Q: What does PET-OMat-S+D3(BJ) (machine-learned potential) give for Cs3RbAg2Bi2 in Pm?
A: The shear modulus (Hill average) is 6.12 GPa, the Young's modulus (Hill average) is 15.78 GPa, the Poisson's ratio (Hill average) is 0.290, the longitudinal speed of sound in a polycrystal is 1.935 km/s, the transverse speed of sound in a polycrystal is 1.052 km/s and the elastic Debye temperature is 100.5 K.

Q: What does PBEsol give for BiCa₄SeSI in I4̄m2?
A: The shear modulus (Hill average) is 25.75 GPa, the Young's modulus (Hill average) is 63.77 GPa, the highest zone-centre vibration of the computed cell is 221.2 cm⁻¹, the Poisson's ratio (Hill average) is 0.238, the longitudinal speed of sound in a polycrystal is 4.115 km/s and the transverse speed of sound in a polycrystal is 2.413 km/s.

Task: estimate the PBEsol result for BiInTe₂ in C2/m.
Answer: shear modulus (Hill average) 6.60 GPa, Young's modulus (Hill average) 18.48 GPa, highest zone-centre vibration of the computed cell 156.4 cm⁻¹, Poisson's ratio (Hill average) 0.400, longitudinal speed of sound in a polycrystal 2.471 km/s and transverse speed of sound in a polycrystal 1.007 km/s

Task: estimate the PBEsol result for Ir₂NbZr₂ in Immm.
Answer: shear modulus (Hill average) 49.29 GPa, Young's modulus (Hill average) 136.3 GPa, Poisson's ratio (Hill average) 0.383, longitudinal speed of sound in a polycrystal 4.710 km/s, transverse speed of sound in a polycrystal 2.054 km/s and elastic Debye temperature 259.9 K

Q: What does PET-OMAD-S (machine-learned potential) give for RuLaK₂O₆ in Fm3̄m?
A: The shear modulus (Hill average) is 22.52 GPa, the Young's modulus (Hill average) is 63.13 GPa, the elastic constant C11 is 204.2 GPa, the elastic constant C12 is 58.50 GPa, the elastic constant C44 is 7.36 GPa and the Poisson's ratio (Hill average) is 0.402.

Task: estimate the PET-OMat-S (machine-learned potential) result for ordered LaCuGe₀.₅Sn₀.₅ in P6̄m2.
Answer: shear modulus (Hill average) 35.27 GPa, Young's modulus (Hill average) 90.52 GPa, elastic constant C11 135.4 GPa, elastic constant C12 52.09 GPa, elastic constant C13 51.13 GPa and elastic constant C33 75.20 GPa

Task: estimate the PET-OMat-S (machine-learned potential) result for ordered AlP₀.₅As₀.₅ in R3̄m.
Answer: shear modulus (Hill average) 47.96 GPa, Young's modulus (Hill average) 122.0 GPa, elastic constant C11 155.3 GPa, elastic constant C12 58.01 GPa, elastic constant C13 59.25 GPa and elastic constant C33 141.8 GPa

Q: What does rigid-ion Morse (force field) give for Sr5MgO6 in C2/m?
A: The shear modulus (Hill average) is 43.57 GPa, the Young's modulus (Hill average) is 110.7 GPa, the Poisson's ratio (Hill average) is 0.271, the longitudinal speed of sound in a polycrystal is 5.320 km/s, the transverse speed of sound in a polycrystal is 2.983 km/s and the elastic Debye temperature is 394.1 K.